Crystal & Symmetry & Case & Method & Remark & Substitution energy [eV] \\
\hline
BaHfS3 & Cmmm & vanadium substituting for hafnium, site fraction 1/6 & LDA & doubtful: it includes the strain energy of another functional's geometry & 2.80 \\
WPO5 & C2/c & selenium substituting for oxygen (site 3 of 3), site fraction 1/20 & GGA-PBEsol & - & 3.91 \\
BaZrAs2O8 & P-3 & germanium substituting for arsenic, site fraction 1/6 & optB86b-vdW & doubtful: it includes the strain energy of another functional's geometry & 0.76 \\
A15 Nb3Ir & - & lithium substituting for niobium, site fraction 1/24 & MACE-MPA-0 (machine-learned potential) & - & 1.56 \\
SrAl4O7 & C2/c & Sb substituting for Al (site 2 of 2), 1 in 16 & r²SCAN & - & 5.93 \\
kesterite-type Cu2ZnGeS4 & - & iridium substituting for zinc, site fraction 1/4 & GGA-PBEsol & doubtful & 2.84 \\
Zn8S3Se3Te2 & P3m1 & antimony substituting for tellurium (site 1 of 2), site fraction 1/6 & r2SCAN+D3(BJ)-ATM & - & 1.41 \\
Cu2CdSnSTe3 & Cm & Se substituting for Te (site 2 of 2), 1 in 12 & LDA & doubtful: it includes the strain energy of another functional's geometry & -0.32 \\
Pt2CuAl & P4/mmm & Si substituting for Al, 1 in 8 & vdW-DF2 & doubtful: it includes the strain energy of another functional's geometry & 1.96 \\
RhPtGe2 & Pmn21 & ruthenium substituting for rhodium, site fraction 1/8 & r²SCAN & - & 0.68 \\
Ag3PSe4 & Pmn21 & tellurium substituting for phosphorus, site fraction 1/4 & HSE & - & 1.72 \\
FrCdCl3 & Pm-3m & lithium substituting for cadmium, site fraction 1/8 & GGA-PBEsol & - & 0.32 \\